DFT results

Within hybrid DFT (HSE06), (OH)_S defect in isolated 1L 1T-ZrS2 (remark: a shallow level, mostly set by the cell's size; depends on the cell's size; such values missed their lab check) is found to have a transition level above valence band (+1/0) of 1.83 eV, a transition level below conduction band (+1/0) of 0.23 eV and a transition level relative to the vacuum level (+1/0) of -5.28 eV.

In on Mo's site in free-standing monolayer 2H-MoSe2 was studied in dielectric-dependent range-separated hybrid r2SCAN (remark: such values missed their lab check), where its transition level above valence band (-1/-2) equals 2.24 eV, its transition level below conduction band (-1/-2) equals 0.19 eV and its transition level relative to the vacuum level (-1/-2) equals -3.74 eV.

Cl substituting for Te in rhombohedral antimony tritelluride (site 3a, first coordination shell 6 × Sb, average site–Sb distance 3.17 Å) was studied in r2SCAN+rVV10 with HSE06 band edges + a hydrogenic model with r2SCAN's band mass (remark: an unsure finite-size correction; spin-orbit coupling matters here, and is left out; this method missed its lab check), where its transition level above valence band (+1/0) equals 0.43 eV and its transition level below conduction band (+1/0) equals 0.00 eV.

The Pt interstitial in zinc-blende carborundum was studied in G0W0@r2SCAN + r2SCAN relaxation energies (remark: a lower state may be missing; spin-orbit coupling matters here, and is left out; less sure for a partly filled d or f shell; not converged with the cell's size; not checked against measurements), where its transition level above valence band (+2/+1) equals 0.95 eV and its transition level above valence band (+1/0) equals 1.34 eV.

S on O's site in monoclinic HfO2 (space group P21/c) (on the O site with 3 Hf neighbours at a mean 2.08 Å, net spin 1 μB at charge +5 and 0 μB at charge +4) was studied in DFT (r2SCAN) (remark: it has rearranged away from the named sites; one charge is never the lowest (negative U); the same atoms are lower as another defect; an unsure charge correction; one charge would lose its carrier to a band; the host itself traps this carrier about as well; this method missed its lab check), where its transition level above valence band (+5/+4) equals -0.31 eV and its transition level below conduction band (+5/+4) equals 4.89 eV.

C substituting for Al next to a native O interstitial in α-aluminium oxide (ground-state configuration in each charge state) was studied in DFT (r2SCAN) (remark: not checked against measurements), where its transition level above valence band (-1/-3) equals 4.60 eV, its pressure coefficient of the transition level's height above the valence band (-1/-3) equals 25 meV/GPa and its pressure coefficient of the transition level's depth below the conduction band (-1/-3) equals 24 meV/GPa.

h-BN (monolayer, free-standing), defect: P_B was studied in r2SCAN+rVV10 (remark: such values missed their lab check), where its transition level above valence band (+1/0) equals 0.09 eV and its transition level relative to the vacuum level (+1/0) equals -5.95 eV.

Cd substituting for Si in alpha-quartz silicon(IV) oxide (total spin moment of 1 μB in the -1 charge state and 0 μB in the -2 charge state) was studied in DD-r2SCAN, where its transition level above valence band (-1/-2) equals 5.03 eV and its transition level below conduction band (-1/-2) equals 5.55 eV.

The W interstitial in 2H-molybdenum(IV) sulfide (space group No. 194) was studied in hybrid DFT (HSE06) (remark: a lower state may be missing; spin-orbit coupling matters here, and is left out; less sure for a partly filled d or f shell; this method missed its lab check), where its transition level above valence band (+3/+2) equals 0.39 eV and its transition level below conduction band (+3/+2) equals 1.06 eV.

Within hybrid DFT (HSE06), O interstitial in amorphous In-Ga-Zn-O (In:Ga:Zn = 2:3:1) (at a site where it rests at charge 0 as a peroxide ion, with O bonded to Ga at 1.94 Å, In at 2.25 Å, Ga at 2.29 Å, and O bonded to In at 2.21 Å, In at 2.35 Å) (remark: a learned potential made the glass; not checked against measurements, and a related check on crystals missed; one site in one model) is found to have a transition level above valence band (0/-2) of 1.45 eV.

Within hybrid DFT (HSE06), Mn substituting for Zr in monoclinic zirconium oxide (space group No. 14) (remark: less sure for a partly filled d or f shell; the host's gap may be too narrow; this method missed its lab check) is found to have a transition level above valence band (+1/0) of 0.69 eV, a transition level below conduction band (+1/0) of 4.57 eV, a transition level above valence band (0/-1) of 1.88 eV, a transition level below conduction band (0/-1) of 3.38 eV, a transition level above valence band (-1/-2) of 2.74 eV and a transition level below conduction band (-1/-2) of 2.53 eV.

Zr substituting for Si in sinoite (disilicon dinitride oxide) was studied in r2SCAN with HSE06 band edges + a polaron self-interaction correction (remark: less sure for a partly filled d or f shell; the host's gap may be too narrow), where its transition level above valence band (+1/0) equals 0.52 eV and its transition level below conduction band (+1/0) equals 6.09 eV.

Within HSE06 + a hydrogenic model with r2SCAN's band mass, Sb on Si's site in GeSi3 (space group P-4m2) (an ordered alloy, on the 2g site with 2 Si + 2 Ge neighbours at a mean 2.38 Å) (remark: this method missed its lab check) is found to have a transition level above valence band (+1/0) of 0.90 eV and a transition level below conduction band (+1/0) of 0.03 eV.

Sn substitutional at the Mo site of freestanding single-layer 2H-MoTe2 was studied in r2SCAN+rVV10 + spin-orbit coupling (remark: such values missed their lab check), where its transition level above valence band (-1/-2) equals 1.28 eV, its transition level below conduction band (-1/-2) equals -0.25 eV and its transition level relative to the vacuum level (-1/-2) equals -3.66 eV.

one Zn interstitial in FSG (SiOF) with 7% F (ground-state site in each structural model, averaged over models) was studied in r2SCAN+rVV10 on r2SCAN geometries (remark: not checked against measurements; the glass is a bond-switching model), where its transition level above valence band (+2/+1) equals 2.36 eV and its transition level above valence band (+1/0) equals 2.51 eV.

A vacancy of Si next to a vacancy of Si in diamond cubic Si (space group Fd-3m) (net spin 1 μB at charge +1 and 0 μB at charge 0) was studied in HISS (remark: may be a broken-symmetry spin state; this method missed its lab check), where its transition level above valence band (+1/0) equals 0.29 eV and its transition level below conduction band (+1/0) equals 1.13 eV.

Within r2SCAN+rVV10 + spin-orbit coupling, O on Se's site in free-standing monolayer GaSe (remark: depends on the cell's size; such values missed their lab check) is found to have a transition level above valence band (0/-1) of 2.63 eV, a transition level below conduction band (0/-1) of -0.06 eV, a transition level relative to the vacuum level (0/-1) of -3.43 eV, a transition level above valence band (-1/-2) of 3.35 eV, a transition level below conduction band (-1/-2) of -0.78 eV and a transition level relative to the vacuum level (-1/-2) of -2.71 eV.

Within DD-RSH-CAM, B on Sb's site in orthorhombic Sb2Se3 (space group Pnma) (on the 4c site with 6 Se neighbours at a mean 2.95 Å) (remark: a charge may not be stable; a lower state may be missing) is found to have a transition level above valence band (0/-2) of 1.27 eV and a transition level below conduction band (0/-2) of 0.14 eV.

Within r2SCAN+rVV10, Re_Hf defect in a free-standing 1T-HfS2 monolayer (remark: such values missed their lab check) is found to have a transition level above valence band (0/-1) of 1.51 eV, a transition level below conduction band (0/-1) of 0.12 eV, a transition level relative to the vacuum level (0/-1) of -5.20 eV, a transition level above valence band (-1/-2) of 1.97 eV, a transition level below conduction band (-1/-2) of -0.34 eV and a transition level relative to the vacuum level (-1/-2) of -4.74 eV.

Within DD-RSH-CAM + a hydrogenic model with r2SCAN's band mass, Ge substituting for Zn in wurtzite zinc monoxide (space group No. 186) (remark: the host's gap may be too wide) is found to have a transition level above valence band (+2/+1) of 3.81 eV, a transition level below conduction band (+2/+1) of 0.13 eV, a transition level above valence band (+1/0) of 3.91 eV and a transition level below conduction band (+1/0) of 0.03 eV.

Within hybrid DFT (HSE06), Co substituting for Al in ordered Ga0.125Al0.875N (space group No. 8) (ordered alloy, Wyckoff position 2a, coordinated by 4 N at an average distance of 1.90 Å) (remark: less sure for a partly filled d or f shell; the host's gap may be too narrow; this method missed its lab check) is found to have a transition level above valence band (+1/0) of 0.46 eV, a transition level below conduction band (+1/0) of 4.77 eV, a transition level above valence band (0/-1) of 2.00 eV and a transition level below conduction band (0/-1) of 3.23 eV.

Within hybrid DFT (HSE06), interstitial P in zinc-blende CdS (space group F-43m) (remark: a lower state may be missing; a charge may not be stable; this method missed its lab check) is found to have a transition level above valence band (+3/+2) of 0.81 eV, a transition level below conduction band (+3/+2) of 1.29 eV, a transition level above valence band (+2/+1) of 0.91 eV and a transition level below conduction band (+2/+1) of 1.20 eV.

Au substituting for Ga in wurtzite gallium mononitride (total spin moment of 2 μB in the 0 charge state and 1 μB in the -1 charge state) was studied in HISS (remark: this method missed its lab check), where its transition level above valence band (0/-1) equals 1.80 eV and its transition level below conduction band (0/-1) equals 2.26 eV.

Within HISS, substitutional Co in diamond-cubic germanium (space group No. 227) (total spin moment of 2 μB in the -1 charge state and 3 μB in the -2 charge state) (remark: this level is far from its measurements; this method missed its lab check) is found to have a transition level above valence band (-1/-2) of 0.35 eV and a transition level below conduction band (-1/-2) of 0.71 eV. In experiments on Ge (Fd-3m), the defect level above the valence band is 0.25 eV (for Co, double acceptor, first ionization) and the defect level below the conduction band is 0.3 eV (for Co, double acceptor, A2- state).